| crystal | space group | theory | formation energy per atom [eV/atom] |
|---|---|---|---|
| Al2RbCsAs2O7 | #44 | DFT (r2SCAN) | -2.31 |
| RbCrP2Se4S3 | C2 | r2SCAN+rVV10 | -0.61 |
| CsInBiH | P3m1 | r2SCAN+rVV10 | -0.36 |
| C16H15N3O2 | #9 | r2SCAN+rVV10 | -0.07 |
| CaLaNi4Ge2 | P-6m2 | DFT (r2SCAN) | -0.50 |
| IrRh5Hf4 | #12 | DFT (r2SCAN) | -0.95 |
| MoTi4Ba5O15 | #65 | r2SCAN+U | -3.25 |
| SrNi2In9 | P6/mmm | DFT (r2SCAN) | -0.23 |
| Ca2PdPt4Ga3 | P-4m2 | DFT (r2SCAN) | -0.88 |
| GaPd6Fe2 | #12 | DFT (r2SCAN) | -0.28 |
| Y15C19 | P4/mnc | DFT (r2SCAN) | -0.47 |
| Y3Ir2Si2 | Cmcm | DFT (r2SCAN) | -1.07 |
| Al4AuY5 | #123 | DFT (r2SCAN) | -0.53 |
| Sr5Zn4Ga | P4/mmm | DFT (r2SCAN) | -0.21 |
| V4O7F5 | #1 | r2SCAN+U | -2.53 |
| layered LiFeSO5H | - | r2SCAN+U | -1.75 |
| GaPt2Sc | #194 | DFT (r2SCAN) | -1.11 |
| ordered Hf0.5Zr0.5Zn | #123 | DFT (r2SCAN) | -0.28 |
| Ca6PS4 | #63 | DFT (r2SCAN) | -2.04 |
| Al6ZnTi | #123 | DFT (r2SCAN) | -0.16 |
| Ac2CeNa3Se6 | #12 | r2SCAN+rVV10 | -1.98 |
| Rh2Sr2Sb | #15 | DFT (r2SCAN) | -0.68 |
| Pd2Br5Cl | Amm2 | r2SCAN+rVV10 | -0.34 |
| RhNb8Ti2 | #12 | DFT (r2SCAN) | -0.08 |
| AgInH2P2O8 | #14 | DFT (r2SCAN) | -1.83 |
| CoYCa | #63 | DFT (r2SCAN) | -0.04 |
| Na2CaZnBi2 | Pmc21 | r2SCAN+rVV10 | -0.59 |
| PtIrNi | #99 | DFT (r2SCAN) | -0.04 |
| BaNi5P3 | Cmcm | DFT (r2SCAN) | -0.72 |
| Ga2ZnCu5 | #139 | DFT (r2SCAN) | -0.09 |
| C15H11Cl2NO2 | #2 | r2SCAN+rVV10 | -0.16 |
| Si3Cl8 | F-43c | r2SCAN+rVV10 | -1.34 |